We ran r²SCAN on HSE06 geometries on a C–Ca defect pair (C_N–Ca_Al) in wurtzite AlN (No. 186) (charge -1, spin 1/2, about C3v symmetry, nucleus: Ca with 3 N at 2.19 to 2.20 Å and 1 C at 2.25 Å, part of the defect, 2.25 Å from the atom with the most spin) (remark: the isotropic part lacks core polarization) and found that its ⁴³Ca Fermi contact coupling is -62.9 MHz and its anisotropic ⁴³Ca hyperfine constant b (A∥ = a + 2b) is -8.03 MHz.
When an Al–Ca defect pair (Al_Ga–Ca_Ga) in wurtzite GaN (No. 186) (charge 0, spin 1/2, about C1 symmetry, nucleus: Ca with 4 N at 2.20 to 2.26 Å, part of the defect, 2.26 Å from the atom with the most spin) is calculated with HSE06 (remark: the isotropic part lacks core polarization), the ⁴³Ca Fermi contact coupling is -12.0 MHz and the anisotropic ⁴³Ca hyperfine constant b (A∥ = a + 2b) is -6.99 MHz.
When Ca on Ga's site next to a vacancy of O in beta-Ga2O3 (C2/m) (charge +3, spin 1, on the Ga site with 4 O at a mean 1.84 Å and the O site with 3 Ga at a mean 1.91 Å, about C1 symmetry, nucleus: Ca with 5 O at 2.09 to 2.50 Å, part of the defect, 2.37 Å from the atom with the most spin) is calculated with PBEsol on HSE06 geometries (remark: the isotropic part lacks core polarization), the ⁴³Ca Fermi contact coupling is 2.16 MHz and the anisotropic ⁴³Ca hyperfine constant b (A∥ = a + 2b) is 0.08 MHz.